When a free-standing 1.05 nm thick (110) film of RhAl (Pm-3m) (5 atomic layers, with 8 O atoms/nm² adsorbed in an ordered layer on the top face) is calculated with DFT-r2SCAN, the DOS at EF per conductor atom is 0.351 states/(eV atom). When the etch step (*Ge)(*Si)SiH2 + H(g) → (*Si)SiH3 + *Ge• (H• breaking the Si-Ge back bond, from the Si side; once the site has reacted with 1 H2) on Si0.5Ge0.5(100)-(2×1), with one H on each dimer atom (one Si at the site starts with bonds of 1.49 and 1.49 Å to H, 2.35 Å to another Si and 2.39 Å to Ge, simulation cell of 1.22 nm²) is calculated with HSE06-D3(BJ)//r²SCAN+rVV10 with a CCSD(T) cluster correction (remark: not checked against measurements; one random arrangement of the alloy), the reaction energy with the separated reactants as the zero of energy is -1.12 eV. We ran ωB97M-V//ωB97X-D3(BJ) on gaseous Ti(NHMe)4 (name: tetrakis(methylamido)titanium) and found that its N 2p AO contribution to the ionized MO (vertical ionization) is 80 %, its H 1s AO contribution to the ionized MO (vertical ionization) is 10 %, its Ti 3d AO contribution to the ionized MO (vertical ionization) is 6 % and its rms radius of the orbital vacated by ionization without geometry relaxation is 1.9 Å. We ran DFT-r2SCAN on B19 WIr (remark: not checked against measurements) and found that its area fraction of open FS sheets is 78 % and its closed hole pockets, proportion of FS area is 22 %. When the reaction O-H* + Hf(OtBu)4 → O-Hf(OtBu)3* + tBuOH (Hf(OtBu)4 = tetrakis(tert-butoxo)hafnium) at a full inhibitor layer of butylphosphonic acid (bound by BuPO3H2 + OH* → PC4H10O3* + H2O; 3.3 per nm²), less one molecule per cell, on amorphous HfO2 surface bearing 6.7 OH groups per nm² (supercell area of 1.19 nm²) is calculated with optB88-vdW//r²SCAN+rVV10 (remark: not checked against measurements; a surface atom is drawn up, over an unknown barrier; one patch of a glass that a learned potential made; the separated products may be too high), the ΔEr for non-interacting reactants going to non-interacting products is -0.08 eV. We ran r²SCAN-D4//PBE0-D3(BJ) on the gas-phase reaction Al(N(CH3)2)2(hfac) → Al(CH3NCH2)(hfac) + HN(CH3)2 (hfac: hexafluoroacetylacetonate) (remark: not checked against measurements) and found that its reaction enthalpy ΔrH at T = 298 K is 287.7 kJ mol⁻¹. When the gas-phase reaction Si(iBu)(NMe2)3 → SiH(NMe2)3 + Me2C=CH2 is calculated with transition-state theory on ωB97M-V//PBE0-D3(BJ) (remark: not checked against measurements), the log10 of the first-order rate coefficient at the high-pressure limit, in s⁻¹, at 200 °C is -22.0, the log10 of the first-order rate coefficient at the high-pressure limit, in s⁻¹, at 300 °C is -15.9 and the log10 of the first-order rate coefficient at the high-pressure limit, in s⁻¹, at 400 °C is -11.5. We ran LAK on r²SCAN geometries on an O atom (bonded to 2 Ga and 1 Zn; 3.65 Å from the defect) at interstitial H (charge -1; as H on metal; nearest metals Ga at 1.5 Å, Zn at 2.6 Å, Ga at 3.0 Å, Ga at 3.0 Å and Ga at 3.1 Å) in amorphous mixed oxide of indium, gallium and zinc in the atomic proportions 1:3:2 (remark: such values missed their lab check; a learned potential made the glass; usually not the lowest form at this charge) and found that its ¹⁷O NMR quadrupolar coupling parameter C_Q is 4.09 MHz. When Hf(MeCp)2Me(OMe) adsorbed on β-Si3N4(0001) with 6.0 NH2 and 6.0 NH per nm² (coverage 0.67 per nm², intact) is calculated with HSE06-D3//r²SCAN+rVV10 (remark: not checked against measurements), the adsorbate binding energy Eb (more negative = stronger binding) is -0.89 eV. When Al on As's site in monoclinic As2Se3 (P21/c) (on the 4e site with 3 Se neighbours at a mean 2.42 Å, with the pure elements as reservoirs) is calculated with r²SCAN+rVV10 with HSE06 band edges (remark: not checked against measurements), the formation energy ΔEf with the Fermi level at the center of the bandgap is -1.38 eV and the thermodynamically stable charge state at EF = E_VBM + Eg/2 is 0.00 e. When La-doped zinc-blende Al0.67Sc0.33N (8.33% of cations replaced) (zero stress, one Al28Sc16La4N48 special quasirandom structure (SQS)) is calculated with DFT (LDA) (remark: not checked against measurements), the energy referenced to the wurtzite polymorph is 121.5 meV per formula unit. When a F interstitial (F_i) in ZrSi2 (Cmcm, #63) is calculated with PBEsol + defect scattering theory (remark: not checked against measurements; a host atom left its site as it relaxed), the direction-averaged residual resistivity per atomic percent in the dilute limit is 26.3 μΩ cm per at.%.